First-principles data

DFT (LDA) gives GeSeSnTe (space group R3m, no. 160) a volume of 26.0 Å³/atom.

DFT-PBEsol predicts that Cd<sub>2</sub>Mg<sub>2</sub>SeTe<sub>3</sub> (space group Fmm2, no. 42) has a bulk modulus of 41 GPa.

hybrid DFT (HSE06) gives a sheet of TiSnSe4 (remark: doubtful: this k-mesh is coarse for a metal) a work function of 5.70 eV.

PET-OMAD-S (machine-learned potential) gives GeSi2 (space group Cm) (+2% uniaxial strain along [010]) an energy relative to the unstrained cell of 3.079 meV/atom and a uniaxial stress, positive in tension of 2.317 GPa.

PET-OMat-S (machine-learned potential) predicts that CaCl2-type CaBr2 (space group Pnnm) (+1% uniaxial strain along [010]) has an energy relative to the unstrained cell of 0.375 meV/atom and a uniaxial stress, positive in tension of 0.114 GPa.

DFT-PBE gives C<sub>5</sub>Si<sub>4</sub>Zr (space group R3m, no. 160) (remark: doubtful) a mean electronic relative permittivity of 11.12.

optB86b-vdW gives a two-dimensional (2D) nanosheet of Hf<sub>2</sub>S<sub>2</sub>Se<sub>4</sub>Zr an ionization energy of 5.94 eV.

revPBE+D3(BJ) gives Li<sub>3</sub>Pb (space group Fm-3m, no. 225) an elastic constant C44 of 38.89 GPa and a Poisson's ratio (Hill average) of 0.217.

SevenNet-l3i5 (machine-learned potential) predicts that NaS (space group F-43m) has an energy relative to the P-62m structure of 640.1 meV/atom.

DFT (r2SCAN) predicts that CdNa<sub>2</sub>Sb<sub>2</sub>Sr (space group Pmc2<sub>1</sub>, no. 26) (remark: without LO-TO splitting) has a highest zone-center phonon frequency of 191 cm-1.

DFT-PBE predicts that AuCu<sub>7</sub>O<sub>4</sub> (space group P2/m, no. 10) (remark: doubtful: the gap is so narrow that the bands may be inverted) has a hole mass (harmonic mean over directions) of 0.470 m_e.

DFT-PBEsol gives Nb<sub>2</sub>O<sub>5</sub> (space group Pmmn, no. 59) (uniaxially strained by +2% along [001]) a mean transverse strain of -0.324 %.